{"compound": "pseudomorphic Ir on clean MgO(100)", "system": "1 ML", "method": "r²SCAN+rVV10", "electron work function [eV]": 5.57, "shortest distance between the first layer and substrate O atoms [angstrom]": 2.34, "atoms-in-molecules (AIM) charge per atom of the first layer [e]": -0.16, "layer-resolved Hirshfeld spin moment per atom of the top layer, absolute value [μB]": 1.83, "d-band centre of the outermost atomic layer, referenced to the Fermi energy [eV]": -1.40}